Simulation summary

DFT-LDA run on Cs₂SiH₆ (space group Fm3̄m) finished: depth of absorption at 30.4 nm by TDDFT = 104.1 nm, depth of absorption at 58.4 nm by TDDFT = 12.2 nm, reflectance at 30.4 nm by TDDFT = 0.32 %, reflectance at 58.4 nm by TDDFT = 8.6 %, depth of absorption at 30.4 nm over that at 58.4 nm = 8.5
DFT-LDA run on VTcBC (space group Cmcm) finished: depth of absorption at 30.4 nm by TDDFT = 15.0 nm, depth of absorption at 58.4 nm by TDDFT = 5.6 nm, reflectance at 30.4 nm by TDDFT = 0.67 %, reflectance at 58.4 nm by TDDFT = 29.3 %
DFT-LDA run on RaBeCl₄ (space group I4₁/a) finished: depth of absorption at 30.4 nm by TDDFT = 176.2 nm, depth of absorption at 58.4 nm by TDDFT = 9.3 nm, reflectance at 30.4 nm by TDDFT = 0.34 %, reflectance at 58.4 nm by TDDFT = 12.5 %, depth of absorption at 30.4 nm over that at 58.4 nm = 18.9
DFT-LDA run on Rh₄Ir₃P₄ (space group P6̄m2) finished: depth of absorption at 30.4 nm by TDDFT = 14.8 nm, depth of absorption at 58.4 nm by TDDFT = 5.9 nm, reflectance at 30.4 nm by TDDFT = 1.79 %, reflectance at 58.4 nm by TDDFT = 27.0 %
DFT-LDA run on HfIr₂B₂C (space group I4/mmm) finished: depth of absorption at 30.4 nm by TDDFT = 7.9 nm, depth of absorption at 58.4 nm by TDDFT = 6.1 nm, reflectance at 30.4 nm by TDDFT = 4.42 %, reflectance at 58.4 nm by TDDFT = 26.9 %
DFT-LDA run on C15 ZrFe₂ (space group Fd3̄m) finished: depth of absorption at 30.4 nm by TDDFT = 10.2 nm, depth of absorption at 58.4 nm by TDDFT = 11.0 nm, reflectance at 30.4 nm by TDDFT = 2.64 %, reflectance at 58.4 nm by TDDFT = 8.9 %
DFT-LDA run on CN (space group Pnnm) finished: depth of absorption at 30.4 nm by TDDFT = 12.7 nm, depth of absorption at 58.4 nm by TDDFT = 4.1 nm, reflectance at 30.4 nm by TDDFT = 4.75 %, reflectance at 58.4 nm by TDDFT = 34.0 %
DFT-LDA run on LiOsP (space group P4/nmm) finished: depth of absorption at 30.4 nm by TDDFT = 39.9 nm, depth of absorption at 58.4 nm by TDDFT = 12.1 nm, reflectance at 30.4 nm by TDDFT = 0.41 %, reflectance at 58.4 nm by TDDFT = 18.7 %, depth of absorption at 30.4 nm over that at 58.4 nm = 3.3
DFT-LDA run on MgCl2 (space group Pnma) finished: depth of absorption at 30.4 nm by TDDFT = 351.8 nm, depth of absorption at 58.4 nm by TDDFT = 12.2 nm, reflectance at 58.4 nm by TDDFT = 9.3 %, depth of absorption at 30.4 nm over that at 58.4 nm = 28.9
DFT-LDA run on GeSi₄C₅ (space group I4̄) finished: depth of absorption at 30.4 nm by TDDFT = 48.8 nm, depth of absorption at 58.4 nm by TDDFT = 12.2 nm, reflectance at 30.4 nm by TDDFT = 0.66 %, reflectance at 58.4 nm by TDDFT = 32.0 %
DFT-LDA run on HCl (space group Cmc21) finished: depth of absorption at 30.4 nm by TDDFT = 353.6 nm, depth of absorption at 58.4 nm by TDDFT = 12.8 nm, reflectance at 30.4 nm by TDDFT = 0.23 %, reflectance at 58.4 nm by TDDFT = 6.0 %, depth of absorption at 30.4 nm over that at 58.4 nm = 27.6
r2SCAN meta-GGA run on MnRu (space group Pm3̄m) finished: depth of absorption at 30.4 nm by TDDFT = 19.7 nm, depth of absorption at 58.4 nm by TDDFT = 5.7 nm, reflectance at 30.4 nm by TDDFT = 0.85 %, reflectance at 58.4 nm by TDDFT = 17.5 %